Computed values

According to DFT (PBEsol), InPdLi2 (F-43m) (+2% [111] uniaxial strain, lateral dimensions fixed) has a DOS at E_F of 0.389 states/eV per atom and an avg. Fermi velocity v_F of 8.567 10⁵ m/s.